compound; symmetry; case; method; remark; defect formation enthalpy ΔH_f [eV]
Sn2SSe; R3m; neutral missing tin atom (next to 3 Se), vs. pure elements, 28 atoms/cell; rVV10; doubtful: it relaxed to a cell whose proportions differ from the given one's by over 8%; 1.38
Ca3Au2Zn9; C2/m; neutral gold on the calcium site (next to 2 Au and 14 Zn), vs. pure elements, 28 atoms/cell; r2SCAN; -; 1.59
InAl3P3As; Cm; neutral phosphorus on the aluminum site (site 3 of 3), vs. pure elements, 48 atoms/cell; PBEsol; -; 2.72
NiAl12; Im-3; neutral aluminum on the nickel site, 52-atom cell, Ni-rich growth conditions; HSE06; doubtful: it includes the strain energy of another functional's geometry; 1.77